First-principles data

When a (010)-oriented BiSnSe$_3$ surface in P2$_1$/m, #11 (6.0 Å thick) is calculated with DFT-PBEsol, the surface formation energy is 0.4 J m⁻². We ran PBEsol+DMFT on a (110)-oriented Zn$_2$Fe surface in I4/mmm, #139 (7.3 Å thick) and found that its largest persistent d-electron local moment in the paramagnet is 2.221 μB and its maximum equal-time d-shell moment is 2.488 μB. We ran DFT (r2SCAN) on Co$_{16}$Ru$_4$ZrHf$_3$ in P$\bar{4}$3m, #215 and found that its total magnetic moment per atom is 1.3 μ_B/atom. We ran SCAN on a neutral Li-site vacancy in Be$_2$LiNaP$_2$ in P$\bar{3}$m1, #164 (54-atom simulation cell, with respect to the elemental phases) (remark: doubtful: it includes the strain energy of another functional's geometry) and found that its E$_{form}$ is 2.6 eV.